{"compound": "Ta₃Mo₅", "space_group": "I4mm, tetragonal", "system": "neutral Vac_Ta (next to 8 Mo and 6 Ta), 32-atom host supercell, Mo-rich regime", "method": "r²SCAN", "defect formation energy [eV]": 4.1}
{"compound": "Nb₂IrCo₃", "space_group": "P6₃/mmc, hexagonal", "system": "neutral Vac_Nb, 36-atom supercell, referenced to the pure elements", "method": "r²SCAN+rVV10", "remark": "doubtful: the cells may be in different spin or electronic states, so their differences needn't come from the stated change", "defect formation energy [eV]": 1.6}